First-principles data

Na8Ti3SnO12 (C2), at 2 GPa by PBEsol -> largest Na–ligand distance in the first coordination shell 2.535 angstrom, ΔV/V_0 -1.986 %
Na2FBr (Pmmn), -1.6% biaxial strain in the (100) plane by PBE -> largest Na–ligand distance in the first coordination shell 2.489 angstrom, out-of-plane strain ε_⊥ for the (100) orientation 0.765 %
Na9Sn4 (Cmcm, orthorhombic), +1% biaxial strain in the (001) plane by r2SCAN -> largest Na–ligand distance in the first coordination shell 4.074 angstrom, out-of-plane strain ε_⊥ for the (001) orientation -0.100 %
F3Li2Na (Immm, orthorhombic) by PBEsol -> largest Na–ligand distance in the first coordination shell 2.230 angstrom
NaSb2Se4Tl (C2/m, monoclinic), -1% uniaxial strain along [001] by PBEsol -> largest Na–ligand distance in the first coordination shell 3.045 angstrom, average lateral strain 0.343 %
CNa2O3 (C2/m, monoclinic), +2.4% biaxial strain in the (100) plane by PBE -> largest Na–ligand distance in the first coordination shell 2.792 angstrom, out-of-plane strain ε_⊥ for the (100) orientation -1.458 %
MnNaO2 (P-1, triclinic) by PBEsol -> largest Na–ligand distance in the first coordination shell 2.411 angstrom
C2NaO6Y (C2, monoclinic), +0.8% uniaxial strain along [100] by PBE -> largest Na–ligand distance in the first coordination shell 2.625 angstrom, average lateral strain -0.189 %
orthorhombic perovskite F3NaZn, -3% biaxial strain in the (001) plane by r2SCAN -> largest Na–ligand distance in the first coordination shell 2.694 angstrom, out-of-plane strain ε_⊥ for the (001) orientation 2.941 %
NaHZnSiO4 (P212121), +1.5% biaxial strain in the (100) plane by PBEsol -> largest Na–ligand distance in the first coordination shell 2.822 angstrom, out-of-plane strain ε_⊥ for the (100) orientation -1.045 %
orthorhombic NaO3Ta (Pnma, orthorhombic), at 2 GPa by PBEsol -> largest Na–ligand distance in the first coordination shell 2.709 angstrom, ΔV/V_0 -1.526 %
BH4NaO4 (P2_1/c, monoclinic), at 2 GPa by PBE+D3(BJ) -> largest Na–ligand distance in the first coordination shell 2.448 angstrom, ΔV/V_0 -5.405 %
NaSbSTe (Pmm2) by PBE -> largest Na–ligand distance in the first coordination shell 3.055 angstrom
Na2Se5Si2 (Cmcm, orthorhombic), -2.25% biaxial strain in the (100) plane by PBEsol -> largest Na–ligand distance in the first coordination shell 3.114 angstrom, out-of-plane strain ε_⊥ for the (100) orientation 1.885 %
NaAlAsI (Fmmm), +0.5% biaxial strain in the (010) plane by PBE -> largest Na–ligand distance in the first coordination shell 3.533 angstrom, out-of-plane strain ε_⊥ for the (010) orientation -0.213 %
GeIn2Na2S6 (Cc, monoclinic), +0.75% uniaxial strain along [100] by PBE -> largest Na–ligand distance in the first coordination shell 3.106 angstrom, average lateral strain -0.305 %